PET-MAD-S 1.6 (machine-learned potential) predicts that delafossite AgTaN2 (R-3m) (+0.5% biaxial strain in the (11-20) plane) has an average volume per atom of 13.6 Å^3/atom.
LDA gives ZrTe$_{2}$ (P-3m1) (ε$_{biax}$ = +2% in the (0001) plane) a computed energy gap of 0.00 eV.
r²SCAN predicts that NbBiPb$_{2}$O$_{6}$ (I4/m) has a computed energy gap of 1.66 eV.
CHGNet 0.3.0 (machine-learned potential) predicts that Ta2TiC3 (P-3m1) has an average volume per atom of 10.9 Å^3/atom.